Simulation summary

When BeB2C2 (I-42d) is calculated with r2SCAN meta-GGA, the calculated density is 2.90 g cm⁻³ and the cohesion energy is 6.29 eV atom⁻¹.
When the V(C)[0] defect in Cr3SnC6SbTe2 (P2_1/m) is calculated with r2SCAN meta-GGA, the change in net spin moment caused by a single vacancy is 1.79 μ_B.
When Sr2AuAs (I41/amd) (no spin) is calculated with r2SCAN meta-GGA, the calculated E_g^dir is 0.86 eV.
We ran r2SCAN meta-GGA on Rb3GdSc2O6 (P6_3/mcm) and found that its calculated density is 5.32 g cm⁻³, its decomposition energy (negative if stable) is 16 meV atom⁻¹ and its cohesion energy is 5.51 eV atom⁻¹.
When Cd2Sn5Te8 (R-3m) is calculated with r2SCAN meta-GGA, the calculated density is 6.07 g cm⁻³, the decomposition energy (negative if stable) is 54 meV atom⁻¹, the cohesion energy is 2.72 eV atom⁻¹ and the DOS at E_F is 0.44 per eV per atom.
We ran r²SCAN+rVV10 on Rb5K2Ag8V5O20 (C2) and found that its volume is 16 Å³/atom.
We ran r2SCAN meta-GGA on BaSrGe3 (Cmcm) and found that its formation energy per atom is -0.6 eV atom⁻¹.
We ran RPBE on full-Heusler Pd2MnGe(110) and found that its ΔE_C (RPBE) is 2.49 eV, its DFT-RPBE CH3 adsorption energy is 0.96 eV and its RPBE adsorption energy of C relative to that of CH3 is 1.53 eV.
When Sc3BO6 (Pnma) is calculated with HSE06 hybrid DFT, the volume is 11 Å³/atom.
We ran r²SCAN+U ΔSCF, scaled to measurement on Ca2Al2SiO7 (P2_12_12_1) and found that its est. first 4f-to-5d transition energy of Ce(III) in absorption is 3.48 eV.
When Cd8BeTe9 (C222) is calculated with r²SCAN+rVV10, the calculated bandgap energy is 0.8 eV.
When SrB12O19 (Pmn2_1) (compare: mixture) is calculated with RPBE against the same mixture relaxed again, the RPBE formation energy with respect to the mixture of competing phases is 62 meV atom⁻¹.